Stillinger-Weber (force field) predicts that ordered ZnSe0.5S0.5 [No. 156] has a volume of 21 Å³/atom.